- clean (001)-oriented monoclinic HfO$_2$ surface, surface Hf atom (bonded to 6 O; 0.8 Å below the adsorbate-free surface's top heavy atom) beside intact adsorbed pyridine, at a coverage of 0.95/nm²: r2SCAN on r2SCAN+rVV10 geometries (remark: the surface is metastable, as it has a lower form; a bond of the surface opens) atoms-in-molecules (AIM) charge on Hf in the ground state 2.64 e, Hf Bader charge (core-hole state, incl. hole charge) 2.77 e